| Formula | Case | Method | Remark | Electronic polarizability per area α⊥/ε_0 (from the slope of the potential step versus applied field) [Å] |
|---|---|---|---|---|
| 3-layer H-MoTe2 with AbA CaC AbA stacking | sites lettered from the bottom, anions in capitals, in an applied vertical field D/ε0, positive upward, atoms held fixed | HSE06 on r2SCAN+rVV10 geometries | not checked against measurements | 18.73 |